amorphous In-Ga oxide (In:Ga = 1:2), Ga atom (bonded to 5 O; 3.15 Å from the defect) at interstitial H (charge -1; as H on metal; nearest metals Ga at 1.7 Å, In at 1.9 Å, Ga at 3.1 Å, Ga at 3.2 Å and In at 3.2 Å); LAK on r²SCAN geometries (remark: such values missed their lab check; a learned potential made the glass; usually not the lowest form at this charge; includes a lasting rearrangement of the glass; the sign means little, as η is near 1); ⁷¹Ga quadrupolar coupling constant C_Q 8.0 MHz
Ga$_2$O$_3$ (amorphous), Ga atom (bonded to 4 O; 3.26 Å from the defect) at an O vacancy holding two H (charge +2; as one H on metal and a hydroxyl; the missing O was bonded to 3 Ga; nearest metals Ga at 1.7 Å, Ga at 2.1 Å, Ga at 2.9 Å, Ga at 3.3 Å and Ga at 3.4 Å); LAK on r²SCAN geometries (remark: such values missed their lab check; a learned potential made the glass); ⁷¹Ga quadrupolar coupling constant C_Q -21.1 MHz
amorphous Ga-Zn oxide (Ga:Zn = 1:1), Ga atom (with a share of the trapped electrons; neighbours O at 1.87, 1.90 and 1.92 Å; nearest metal Zn at 2.32 Å; 4.51 Å from the defect) at interstitial H (charge -1; as a hydroxyl; nearest metals Zn at 2.3 Å, Zn at 2.4 Å, Ga at 2.6 Å, Zn at 2.9 Å and Ga at 2.9 Å); LAK on r²SCAN geometries (remark: such values missed their lab check; a learned potential made the glass; metals trap two of the electrons; includes a lasting rearrangement of the glass); ⁷¹Ga quadrupolar coupling constant C_Q -26.4 MHz; EFG asymmetry parameter η 0.48
amorphous In-Ga-Zn-O (In:Ga:Zn = 1:2:1), Ga atom (bonded to 4 O; 3.18 Å from the defect) at an O vacancy with two H 2.2 and 4.7 Å away (charge +2; as one H on metal and a hydroxyl; the missing O was bonded to 2 In, 1 Ga and 1 Zn; the metals nearest to the vacant site are Zn at 2.0 Å, Ga at 2.1 Å, In at 2.5 Å, In at 2.9 Å and Ga at 3.2 Å); LAK on r²SCAN geometries (remark: such values missed their lab check; a learned potential made the glass); ⁷¹Ga quadrupolar coupling constant C_Q 14.7 MHz
amorphous In-Ga-Zn-O (In:Ga:Zn = 3:2:1), Ga atom (bonded to 4 O; 3.49 Å from the defect) at interstitial H (charge -1; as H on metal; nearest metals Zn at 1.8 Å, In at 1.8 Å, In at 2.7 Å, Zn at 3.3 Å and Zn at 3.3 Å); r2SCAN (remark: such values missed their lab check; a learned potential made the glass; usually not the lowest form at this charge); ⁷¹Ga quadrupolar coupling constant C_Q 15.4 MHz; EFG asymmetry parameter η 0.63
amorphous Ga-Zn oxide (Ga:Zn = 5:1), Ga atom (bonded to 5 O; 2.44 Å from the defect) at interstitial H (charge +1; as a hydroxyl; nearest metals Ga at 2.3 Å, Ga at 2.4 Å, Ga at 2.7 Å, Ga at 2.9 Å and Ga at 3.0 Å); HSE06 on r²SCAN geometries (remark: such values missed their lab check; a learned potential made the glass); ⁷¹Ga quadrupolar coupling constant C_Q 9.5 MHz
amorphous In-Ga-Zn oxide (In:Ga:Zn = 1:3:2), Ga atom (bonded to 4 O; 3.13 Å from the defect) at interstitial H (charge +1; as a hydroxyl; nearest metals Ga at 2.3 Å, Ga at 2.4 Å, Zn at 2.5 Å, Zn at 2.9 Å and Ga at 3.1 Å); r2SCAN (remark: such values missed their lab check; a learned potential made the glass; includes a lasting rearrangement of the glass); ⁷¹Ga quadrupolar coupling constant C_Q -18.7 MHz; EFG asymmetry parameter η 0.79
amorphous GaZnO_x (Ga/Zn = 2/1), Ga atom (bonded to 4 O; 3.61 Å from the defect) at interstitial H (charge +1; as a hydroxyl; nearest metals Ga at 2.3 Å, Zn at 2.6 Å, Zn at 2.6 Å, Ga at 3.0 Å and Zn at 3.3 Å); r2SCAN (remark: such values missed their lab check; a learned potential made the glass); ⁷¹Ga quadrupolar coupling constant C_Q -19.0 MHz; EFG asymmetry parameter η 0.62
amorphous In-Ga oxide (In:Ga = 3:1), Ga atom (neighbours O at 1.82, 1.88 and 1.94 Å; H at 1.55 Å; nearest metal In at 2.75 Å; 1.55 Å from the defect) at interstitial H (charge -1; as H on metal; nearest metals Ga at 1.6 Å, In at 2.3 Å, In at 3.0 Å, Ga at 3.4 Å and In at 3.5 Å); r2SCAN (remark: such values missed their lab check; a learned potential made the glass; usually not the lowest form at this charge; includes a lasting rearrangement of the glass); ⁷¹Ga quadrupolar coupling constant C_Q -25.5 MHz; EFG asymmetry parameter η 0.53
amorphous GaZnO_x (Ga/Zn = 1/2), Ga atom (bonded to 4 O at 1.81 to 1.88 Å) (the lower in coupling of 2 such), pristine, quenched model 3; HSE06 on r²SCAN geometries (remark: such values missed their lab check; a learned potential made the glass); ⁷¹Ga quadrupolar coupling constant C_Q -12.0 MHz
amorphous In-Ga-Zn-O (In:Ga:Zn = 1:4:1), Ga atom (bonded to 4 O; 3.91 Å from the defect) at interstitial H (charge -1; as H on metal; nearest metals Ga at 1.7 Å, Zn at 1.8 Å, Ga at 2.8 Å, Ga at 3.0 Å and Ga at 3.1 Å); LAK on r²SCAN geometries (remark: such values missed their lab check; a learned potential made the glass; usually not the lowest form at this charge; the sign means little, as η is near 1); ⁷¹Ga quadrupolar coupling constant C_Q -8.8 MHz
amorphous InGaO_x (In/Ga = 1/5), Ga atom (bonded to 4 O and 1 H; to 5 O without the defect; 1.74 Å from the defect) at an O vacancy with one H 2.9 Å away (charge -1; as H on metal; the missing O was bonded to 4 Ga; the metals nearest to the vacant site are Ga at 1.4 Å, Ga at 1.5 Å, Ga at 2.4 Å, Ga at 3.5 Å and Ga at 3.8 Å); LAK on r²SCAN geometries (remark: such values missed their lab check; a learned potential made the glass; metals trap two of the electrons, and in HSE06 such forms are almost never as stable as charge +1); ⁷¹Ga quadrupolar coupling constant C_Q 19.2 MHz
amorphous InGaO_x (In/Ga = 2/1), Ga atom (bonded to 5 O; 3.60 Å from the defect) at an O vacancy (charge 0; the missing O was bonded to 2 In and 2 Ga; nearest metals Ga at 1.6 Å, Ga at 1.7 Å, In at 2.6 Å, In at 2.8 Å and Ga at 3.4 Å); r2SCAN (remark: such values missed their lab check; a learned potential made the glass; includes a lasting rearrangement of the glass); ⁷¹Ga quadrupolar coupling constant C_Q 14.7 MHz; EFG asymmetry parameter η 0.69
amorphous InGaZnO4 of low density (5.24 g/cm³), Ga atom (bonded to 4 O; 3.41 Å from the defect) at an O vacancy holding two H (charge 0; as two H on metals; the missing O was bonded to 1 In, 1 Ga and 1 Zn; nearest metals Ga at 1.7 Å, Zn at 2.0 Å, In at 2.6 Å, Zn at 3.0 Å and In at 3.6 Å); r2SCAN (remark: such values missed their lab check; a learned potential made the glass; includes a lasting rearrangement of the glass); ⁷¹Ga quadrupolar coupling constant C_Q 21.2 MHz; EFG asymmetry parameter η 0.63
amorphous InGaO_x (In/Ga = 1/1), Ga atom (bonded to 5 O at 1.88 to 2.07 Å), pristine, quenched model 8; HSE06 on r²SCAN geometries (remark: such values missed their lab check; a learned potential made the glass); ⁷¹Ga quadrupolar coupling constant C_Q -22.1 MHz
amorphous In-Ga-Zn-O (In:Ga:Zn = 2:1:1), Ga atom (bonded to 4 O; 3.81 Å from the defect) at interstitial H (charge -1; as a hydroxyl; nearest metals Ga at 2.2 Å, Zn at 2.3 Å, In at 2.4 Å, In at 3.0 Å and In at 3.0 Å); HSE06 on r²SCAN geometries (remark: such values missed their lab check; a learned potential made the glass; it may ionize in a larger cell; metals trap two of the electrons, and in HSE06 such forms are almost never as stable as charge +1); ⁷¹Ga quadrupolar coupling constant C_Q -17.7 MHz
amorphous In-Ga-Zn-O (In:Ga:Zn = 2:1:2), Ga atom (bonded to 4 O; 3.57 Å from the defect) at an O vacancy with one H 3.5 Å away (charge -1; as H on metal; the missing O was bonded to 1 In, 1 Ga and 1 Zn; the metals nearest to the vacant site are Zn at 1.7 Å, In at 1.9 Å, In at 2.4 Å, Zn at 3.3 Å and In at 3.4 Å); r2SCAN (remark: such values missed their lab check; a learned potential made the glass; it may ionize in a larger cell; metals trap two of the electrons, and in HSE06 such forms are almost never as stable as charge +1); ⁷¹Ga quadrupolar coupling constant C_Q -6.2 MHz; EFG asymmetry parameter η 0.33
amorphous In-Ga-Zn-O (In:Ga:Zn = 4:1:1), Ga atom (bonded to 5 O at 1.84 to 2.03 Å), pristine, quenched model 6; r2SCAN (remark: such values missed their lab check; a learned potential made the glass); ⁷¹Ga quadrupolar coupling constant C_Q -21.0 MHz; EFG asymmetry parameter η 0.34
amorphous In-Ga-Zn-O (In:Ga:Zn = 10:1:1), Ga atom (bonded to 4 O at 1.81 to 1.87 Å), pristine, quenched model 5; HSE06 on r²SCAN geometries (remark: such values missed their lab check; a learned potential made the glass); ⁷¹Ga quadrupolar coupling constant C_Q -9.1 MHz
amorphous In-Ga-Zn-O (In:Ga:Zn = 2:3:1), Ga atom (bonded to 5 O at 1.85 to 2.02 Å), pristine, quenched model 3; r2SCAN (remark: such values missed their lab check; a learned potential made the glass); ⁷¹Ga quadrupolar coupling constant C_Q -11.8 MHz; EFG asymmetry parameter η 0.74